DFT results

## SnGeS₂Se₂ in #10
rev-vdW-DF2 results
remark: doubtful: the gap is so narrow that the bands may be crossed or inverted
calculated E_gap: 0.12 eV

## Bi2Se3, sheet
SCAN results
ionization energy: 6.16 eV

## Cr₂WMoN₄ in #156, under biaxial strain of -3.6% in the (0001) plane, other dimensions fixed
DFT-PBEsol results
remark: doubtful
calculated E_gap: 0.00 eV

## In₆Te₇ in #11, external pressure of 2 GPa
PBEsol0 results
calculated E_gap: 0.00 eV

## PtNi₃Ge₂Si₂ in #6, external pressure of 1.5 GPa
DFT-PBE results
maximum distance from Pt to its first-shell neighbors: 2.889 Å
relative volume variation: -0.979 %

## ordered GaP₀.₂₅As₀.₇₅ in #25
MACE-MPA-0+D3(BJ) (machine-learned potential) results
atomic volume: 22.2 A^3/atom

## B2AlAs3 in Imm2
LDA (VWN) results
electron effective mass m*: 0.34 m0

## Ni5Zn4Ga in P4/m
DFT-PBE results
density of electronic states g(E) within roughly 0.2 eV on either side of the Fermi level: 0.529 states/eV per atom

## ordered Mg₀.₅Zn₀.₅O in #26, uniaxial strain ε = +1% along [100]
DFT-PBEsol results
atomic volume: 11.9 A^3/atom

## SrTi₂B₂O₇ in #155
LDA+U results
magnetic moment per atom: 0.17 μ_B/atom

## α-calcium fluoride, shear strain of +6.75% between the [001] and [110] directions
DFT-PBEsol results
remark: doubtful
orientationally averaged effective hole mass (harmonic average): 1.918 m0

## NiCu₃ in #166, (0001) biaxial strain, ε = -0.5%
CHGNet 0.3.0 (machine-learned potential) results
atomic volume: 11.5 A^3/atom

## tungsten trisulfide in #221, (111) biaxial strain, ε = -1.2%
GFN1-xTB (tight binding) results
E(ε) − E(0): 2.690 meV per atom
average in-plane stress (σ_xx + σ_yy)/2 (tensile > 0): -1.434 GPa

## Th2SbN2 in I4/mmm, -1% biaxial strain in the (001) plane
CHGNet 0.3.0 (machine-learned potential) results
E(ε) − E(0): 1.936 meV per atom
average in-plane stress (σ_xx + σ_yy)/2 (tensile > 0): -1.410 GPa

## Sn2SeTe, sheet, +1% biaxial strain in its plane
GLLB-SC results
remark: doubtful: the k-points may have missed a band edge, or a crossing of bands
calculated smallest valence-to-conduction band gap at the same k-point: 1.604 eV

## Fe₃Co₅ in #25
EAM (force field) results
atomic volume: 11.3 A^3/atom